crystal  symmetry  theory  remark  electron effective mass m* [mₑ]
InAu2AsSe4  P1, no. 1  HLE17  doubtful  0.59
Mg2Zn2SeTe3  P-4m2, no. 115  LDA  -  0.14
In2BiSbSe4Te2  Cm, no. 8  HLE17  doubtful  0.32
ZrCoAs  F-43m  r²SCAN-L  -  2.33
Sr3Sc4O9  R3  PBEsol  -  0.71
Rb2PbF2Cl2  I4/mmm, no. 139  PBEsol  -  0.56
Mg3ZnSi4As8  P1, no. 1  r²SCAN  doubtful  0.20
CaPtAs2O8  C2/m, no. 12  LDA  doubtful  1.57
Li2MgHgSb2  P-4m2, no. 115  LDA  doubtful: the gap is so narrow that the bands may be inverted  0.04
La3Si2N3O4  I-4m2  HSE06  -  0.44
RbCsZn2P2  P-3m1, no. 164  r²SCAN+rVV10  -  0.39
Hf3S4Se2  P31m, no. 157  r²SCAN+rVV10  -  0.57
In2Ga3BN6  Pmm2, no. 25  r²SCAN  -  0.16
Cs2AuAs  Cmcm, no. 63  WC  doubtful  0.30
La3O4I  P4/mmm  SG4  -  2.46
scheelite LuNbO4  I41/a  r²SCAN  doubtful  2.30
InSeF  C2/m  r²SCAN+D3(BJ)  -  0.25
BaSrI2Cl2  R3m, no. 160  HSE12  doubtful  0.74
Ca2BiTaO6  R-3  r²SCAN  -  0.84
CsLi2As  R-3m, no. 166  r²SCAN  -  0.26
CsRbTe  P42/mmc, no. 131  TASK  -  0.39
GaAl3As2Sb2  Cm  LDA  -  0.10
Sc4InYN6  C2/m  PBEsol  doubtful  0.32
Ga6Se5S  P3m1, no. 156  HSE06+D3(BJ)  -  0.42